Computed values

## Li2CdSiSe3Te (Cm)
HSE06 results
enthalpy of formation: -0.86 eV atom⁻¹

## CuScOTe (P4/nmm)
PBEsol results
enthalpy of formation: -1.72 eV atom⁻¹

## Ta2WS2Se4 (P3m1)
LDA results
remark: doubtful: it includes the strain energy of another functional's geometry
enthalpy of formation: -0.84 eV atom⁻¹

## ZnScAlSeTe3 (P1)
PBEsol results
enthalpy of formation: -0.64 eV atom⁻¹

## KGeP (P63mc)
PET-MAD-S 1.6 (machine-learned potential) results
enthalpy of formation: -0.40 eV atom⁻¹

## Sr3PtAl2InPb2 (Amm2)
r2SCAN results
enthalpy of formation: -0.62 eV atom⁻¹

## CrRu2 (C2/m)
revTPSS results
remark: doubtful: it includes the strain energy of another functional's geometry
enthalpy of formation: 0.07 eV atom⁻¹

## Sc5PTe4 (Immm)
PBEsol results
enthalpy of formation: -1.26 eV atom⁻¹

## MgMn2SeTe2 (Immm)
PBEsol results
remark: not the ground state
enthalpy of formation: -0.30 eV atom⁻¹

## RuF2Br2 (Cmmm)
MS-PBEl results
remark: not the ground state; doubtful: it includes the strain energy of another functional's geometry
enthalpy of formation: -0.92 eV atom⁻¹

## Sn2Cd3S3Se2 (R3m)
r2SCAN results
enthalpy of formation: -0.51 eV atom⁻¹

## La4Ir3Cu (Pmm2)
r2SCAN results
enthalpy of formation: -0.68 eV atom⁻¹